Calculated properties

formula & symmetry & system & functional & remark & result \\
\hline
Cs2GeCl6 & Fm-3m, No. 225 & missing Ge atom (v_{Ge}), in the growth that favours it most & r²SCAN+rVV10 with HSE06 band edges & - & energy of formation for net charge +2 with the electron chemical potential at the VBM 3.44 eV; energy of formation for net charge +1 with the electron chemical potential at the VBM 4.21 eV; energy of formation for net charge 0 with the electron chemical potential at the VBM 5.14 eV; energy of formation for net charge -1 with the electron chemical potential at the VBM 7.10 eV; energy of formation for net charge -2 with the electron chemical potential at the VBM 10.13 eV; energy of formation for net charge -3 with the electron chemical potential at the VBM 14.57 eV \\
BaSrZn2O2Se2 & P3m1, No. 156 & missing O atom (v_{O}), site 1c at 2/3 1/3 0.45 & r²SCAN with HSE06 band edges & further charges may be stable & E_ZPL (electron capture, initial charge +2) 1.72 eV; relaxation energy for electron capture in charge state +2 0.91 eV; average phonon energy for electron capture in charge state +2 16 meV; Huang–Rhys factor S (lower bound, electron capture, q = +2) 57.2; classical barrier for nonradiative electron capture in the +2 charge state 0.18 eV; emission peak energy for radiative electron capture in charge state +2 0.81 eV \\
Ag2SnSeS2 & Cmc2_1, No. 36 & missing Ag atom (v_{Ag}), in the growth that favours it most & r²SCAN+rVV10 with HSE06 band edges & - & energy of formation for net charge 0 with the electron chemical potential at the VBM 1.10 eV; energy of formation for net charge -1 with the electron chemical potential at the VBM 1.18 eV \\
YZr3Ir2(011) & Pmc2_1, No. 26 & top layer half a plane of YZrIr, then ZrIr & r2SCAN & - & work function Φ 3.2 eV \\